Nb12Pd3In (Pmmm, no. 47) was studied in r²SCAN, where its product of resistivity and electron mean free path along the least favourable axis equals 21.8 ×10⁻¹⁶ Ω m².